{"formula": "LiAgCl₂", "sg": "P4/mmm, no. 123", "xc": "DFT-PBEsol", "CBM effective mass [m_0]": 0.29}
{"formula": "BAlP2", "sg": "P-4m2", "xc": "GLLB-SC", "CBM effective mass [m_0]": 0.36}